When Pt2MoW in Pmmm is calculated with optPBE-vdW, the E_f is -0.22 eV per atom.
We ran optB86b-vdW on Nb3ZrC3 in R3m (at 1.5 GPa) (remark: doubtful: the average over energy may be far from the value at the Fermi level itself, and can even change the other way) and found that its near-Fermi-level density of states (DOS, window half-width ≈ 0.2 eV) is 0.650 states/eV per atom.
When BeMgZn2S4 in P-42m is calculated with BEEF-vdW, the average volume per atom is 19.5 Å3/atom.
We ran LDA on Sc4SeS5 in Pm (remark: doubtful: it includes the strain energy of another functional's geometry) and found that its enthalpy of mixing ΔH_mix from the P21/m end members Sc2Se3 and Sc2S3 is 1.855 meV atom⁻¹.
When LiAgAl2Te4 in I-4 is calculated with PET-OMAD-S (machine-learned potential), the Voigt–Reuss–Hill shear modulus is 14.55 GPa, the VRH Young's modulus is 38.61 GPa, the C11 is 50.26 GPa, the C12 is 29.46 GPa, the C13 is 31.78 GPa and the C33 is 48.39 GPa.
We ran WC on Cd2Mg2Cs4AsP3 in Fmm2 (remark: doubtful: it includes the strain energy of another functional's geometry) and found that its enthalpy of mixing ΔH_mix from the P-4m2 end members Cs2MgCdP2 and Cs2MgCdAs2 is 1.738 meV atom⁻¹.
We ran PBEsol on Al2Ir6B in Fm-3m and found that its near-Fermi-level density of states (DOS, window half-width ≈ 0.2 eV) is 0.566 states/eV per atom, its Voigt–Reuss–Hill shear modulus is 134.9 GPa, its VRH Young's modulus is 351.0 GPa, its C11 is 456.9 GPa, its C12 is 211.8 GPa and its C44 is 143.9 GPa.
When Pt2MnMg in Pmmm is calculated with PBEsol, the isotropic aggregate V_S is 2.367 km/s and the Θ_D (elastic) is 321.2 K.
When Pt5Pd in C2/m is calculated with PET-MAD-S 1.6 (machine-learned potential), the average volume per atom is 15.3 Å3/atom.
We ran PBEsol on Sr2Bi2O2S3 in C2/m and found that its hole conductivity effective mass (directional harmonic mean) is 0.514 mₑ, its Voigt–Reuss–Hill shear modulus is 25.17 GPa, its VRH Young's modulus is 64.67 GPa, its polycrystalline Poisson's ratio ν (Hill average) is 0.285 and its speed of sound (longitudinal, polycrystalline) is 3.730 km/s.
We ran PBEsol+D3(BJ) on KCl2 in I4/mmm (remark: without LO-TO splitting) and found that its highest-frequency Γ mode without LO–TO splitting is 361 1/cm.
When PbHgCs2S4 in C2 is calculated with PBEsol, the average volume per atom is 32.2 Å3/atom.